{"compound": "amorphous SiO₂ presenting 1.4 free OH per nm²", "system": "ligand transfer O* + POCl3 → O-POCl2* + Cl*, which hands Cl to a top Si atom (originally bonded to 4 O), surface area of 1.45 nm² per cell", "method": "r2SCAN+rVV10", "remark": "one patch of a glass that a learned potential made; the site is in a strained three-membered ring; the surface is metastable, as it has a lower form", "Cl-Si distance at the transition state (a bond that the reaction forms) [Å]": 2.39, "P-O distance at the transition state (a bond that the reaction forms) [Å]": 1.88, "P-Cl distance at the transition state (a bond that the reaction breaks) [Å]": 2.17, "lower bound on the transition state's imaginary frequency [cm-1]": 174}